Compound, Space group, Case, Functional, Lowest zone-center optical phonon frequency (negative if imaginary) [cm⁻¹]
ordered Hg₀.₅Zn₀.₅Te, No. 160, "biaxially strained by +2.4% in the (0001) plane, cell otherwise fixed", Stillinger-Weber (force field), 45.22
AlGaAsSb, No. 156, -, r2SCAN, 58.29
Pt2GeSi, Pmc21, -, PET-OMat-S (machine-learned potential), -32.36
InAgAsCl, No. 156, -1% equibiaxial strain in (0001), LDA, 25.82